First-principles data

Sc₄C₃ (space group I4̄3d)
functional: HSE06
electron band mass: 0.24 mₑ

RbLiTe (space group P4/nmm)
functional: r2SCAN+D3(BJ)
electron band mass: 0.26 mₑ

WSSe (space group Pmma)
functional: HSE06+D3(BJ)
remark: doubtful
electron band mass: 0.46 mₑ

Ba₂Sr₄Te₅S (space group P1̄)
functional: r2SCAN
remark: doubtful
electron band mass: 0.38 mₑ

CaMgSbI (space group R-3m), sheet, 2 layers
functional: HSE06+D3
electron band mass: 0.25 mₑ

InAl₅P₂BiAs₃ (space group P1)
functional: r2SCAN
remark: doubtful
electron band mass: 0.34 mₑ

Rb₂YScS₄ (space group P3̄m1)
functional: r2SCAN+D3(BJ)-ATM
electron band mass: 0.77 mₑ

ordered SnS₀.₄Se₁.₆ (space group C2/m)
functional: rev-vdW-DF2
remark: doubtful
electron band mass: 0.29 mₑ